LDA+U gives a ZrTiO4(010) slab (space group Pc) (15.0 Å thick layer) (remark: doubtful: it includes the strain energy of another functional's geometry) a surface energy of 2.0 J/m².

r²SCAN+rVV10 gives a neutral Ge-site vacancy in Ru4GeSi3 (space group R3) (pure-element reservoirs, 32-atom supercell) (remark: doubtful: it includes the strain energy of another functional's geometry) a formation enthalpy of 2.5 eV.

HSE06@PBE gives the (110) surface of zinc-blende GaAs (space group F-43m) (18.4 Å film) a CBM depth below vacuum of 3.8 eV. Experiment gives it an electron affinity of 4.07 eV (single crystal, (110) face, photoelectric threshold minus gap).

PBE+D4 predicts that zinc-blende AlP (space group F-43m) has a calculated energy band gap of 1.6 eV. Experiment gives AlP (F-43m) a band gap of 2.45 eV (zincblende, 298 K, indirect).

LDA predicts that a neutral Bi antisite on the Te site in Bi2O2Te (space group I4/mmm) (supercell of 25 atoms) has an average nearest-neighbor outward relaxation at the defect site of -0.006 Å and a maximum host-atom displacement Δr_max of 0.022 Å.

PBEsol gives an alpha-Ta2C(11-20) slab (space group P-3m1) (6.2 Å thick layer) a surface energy of 3.9 J/m².

PW91 gives a SnO2(10-10) slab (space group P3121) (7.6 Å thick layer) (remark: doubtful: it includes the strain energy of another functional's geometry) a surface energy of 0.8 J/m².

r2SCAN gives a neutral vanadium antisite on the Nb site in VNbO4 (space group I41md) (supercell of 36 atoms) an average nearest-neighbor outward relaxation at the defect site of -0.015 Å and a maximum host-atom displacement Δr_max of 0.149 Å.